K2Cu3Ge5O14 (P-1)
functional: r²SCAN+U
D_calc: 4.37 g/cc
formation energy with respect to competing phases: 16 meV per atom

Sr₂Ti₃O₈ (Cmmm)
functional: r²SCAN
D_calc: 4.89 g/cc
cohesion energy: 6.49 eV per atom

RbSm₂CuS₄ (Cmcm)
functional: HSE
D_calc: 4.86 g/cc
formation energy with respect to competing phases: -27 meV per atom

YPdPt₄ (F4̄3m)
functional: r²SCAN
D_calc: 15.39 g/cc
formation energy with respect to competing phases: -25 meV per atom
N(E_F): 0.57 per eV per atom